r2SCAN+rVV10 and r2SCAN run on Cu2WSe4 (I-42m, no. 121) finished: h⁺ polaron eff. mass = 0.98 m_0
r2SCAN with HSE06 band edges run on BaTiF6 (R-3m, no. 166), O_F center finished: E(+3/+2) - E_VBM = 0.44 eV
DFT-r2SCAN run on Mg2IrCu3 (R-3m), 193Ir Mössbauer spectrum finished: Ir Mössbauer ΔEQ = -5.28 mm/s, main component Vzz of the EFG tensor at Ir = -34.2 ×10²¹ V/m², iridium electric field gradient (EFG) asymmetry parameter = 0.00
DFT-r2SCAN run on SrAuAs (P6_3/mmc, no. 194) finished: main component Vzz of the EFG tensor at Au = 45.4 ×10²¹ V/m², gold electric field gradient (EFG) asymmetry parameter = 0.00
r2SCAN+U shifted to the HSE06 gap run on NiPd2O2(SeO4) (C2/c, no. 15) finished: α_direct at λ = 589 nm = 46 per μm
HSE06 + SOC run on Zr2NiAs2 (P6_3/mmc, no. 194) finished: intrinsic Seebeck coefficient at room temperature with DOS scattering = 4 μV/K, intrinsic Seebeck coefficient at 600 K with DOS scattering = 6 μV/K, intrinsic Seebeck coefficient at 900 K with DOS scattering = 5 μV/K
r2SCAN with HSE06 band edges run on Sr2TiO(PO4)2 (Cc), Al on Ti's site, in the growth that favours it most (remark: further charges may be stable) finished: energy of defect formation with the Fermi level at the gap centre = 0.44 eV
r2SCAN+rVV10 run on KRuCl4 (P-1) finished: electron effective mass me* at 11° to [110] = 3.7 m_0, electron effective mass me* at 4° to [1−10] = 15 m_0